First-principles data

Compound & Case & Method & WBI(Zn–Se_leaving) & IAO net charge q(Zn) of the central atom [e] & IAO charge q(Se) of the leaving atom [e] \\
\hline
second transition state of Zn-Se bond breaking during aqueous etching of ZnSe with HCl (modeled by the Zn(OH)(H$_2$O)$_2$-SeH cluster) & 3 further explicit waters, etchant at 1 mol/L, its parts already together, a path on which the metal first binds the new group; at this point: Zn-Se breaks & ωB97M-V/SMD//B3LYP-D4 & 0.06 & 1.50 & -0.87 \\